Formula, Symmetry, System, Functional, Remark, ΔE_sub [eV]
KIrS2, R3m, "Sb substituting for S (site 1 of 2), 1 in 14", rev-vdW-DF2, -, 2.65
Cu1 La3, "Pnma, no. 62", "Sr_La defect (15-fold site), 1 in every 24 substituted", DFT-r2SCAN, -, 0.37
Al1 B2 Fe2, "P4/mbm, no. 127", "Cd_Al defect, 1 in every 6 substituted", mBEEF, doubtful: it includes the strain energy of another functional's geometry, 3.46
Ir1 Mg1 Pt1 Ti1, "I-4m2, no. 119", "Pd_Pt defect, 1 in every 8 substituted", r2SCAN+rVV10, -, 0.68